At the the mean of r2SCAN and BEEF-vdW level, oxygen on Pd(111) at +1% strain shows a O adsorption energy at 1/4 ML of -1.45 eV, a O adsorption energy from 1/4 to 1/2 ML of -0.72 eV, a O adsorption energy from 1/2 to 1 ML of 0.51 eV, a change in work function at 1/4 ML of 0.55 eV, a upright O vibration at 1/4 ML of 432 cm⁻¹ and an energy of swapping the top two layers under oxygen of 0.00 eV/atom.

According to r2SCAN (VASP, free layers: 2, k points: 18, layers: 4, spin orbit: False, vacuum ang: 18), O/Tc(1 ML)/Rh/Re(0001) has a O adsorption energy at 1/4 ML of -4.10 eV and a change in work function at 1/4 ML of -0.03 eV.